migration of atomic fluorine into the Rh(211) stepped surface (5.6 at./nm² of adsorbed F (4 per simulation cell), surface-to-subsurface migration of the weakest-bound atom between its most stable sites, final depth up to 2.15 Å, others as surface spectators) was studied in rev-vdW-DF2 (remark: not checked against measurements; the saddle leads to a state with a displaced host atom), where its effective barrier for the overall process, ZPE not included equals 4.36 eV, its ZPE-corrected barrier minus uncorrected barrier equals 0.01 eV and its kinetic prefactor (300 °C) equals 1.8e+12 s⁻¹. An O atom (bonded to 3 Ga at 1.85 to 2.06 Å) in amorphous In-Ga oxide (In:Ga = 1:5) (defect-free, quenched sample 6) was studied in r²SCAN with semicore states (remark: such values missed their lab check; a learned potential made the glass), where its ¹⁷O quadrupolar coupling constant C_Q equals 5.06 MHz. an O vacancy holding one H in amorphous Ga-Zn oxide (Ga:Zn = 1:5) was studied in HSE06 (relaxed in HSE06) (remark: a learned potential made the glass; not checked against measurements), where its standard deviation among sites of the lowest barrier to a single H jump between cations, q = +1 equals 0.55 eV. Cu on Hf's site in HfSiO4 (I41/amd) (charge -1, spin 1, about C2v symmetry, nucleus: O with 1 Si at 1.63 Å, 1 Cu at 1.99 Å and 1 Hf at 2.26 Å, 1.99 Å from the atom with the most spin, mean of 2 alike) was studied in r²SCAN on HSE06 geometries (remark: in a test radical the isotropic part was over 25% off the all-electron value), where its isotropic hyperfine parameter a for ¹⁷O equals -35.7 MHz and its axial component of the ¹⁷O hyperfine tensor, (A∥ − A_iso)/2 equals -10.4 MHz.